First-principles data

NaLi3N12 [C2/m]; r2SCAN+D3(BJ) (remark: doubtful: it includes the strain energy of another functional's geometry); energy of mixing from LiN3 and NaN3 in the C2/m structure: 10.71 meV/atom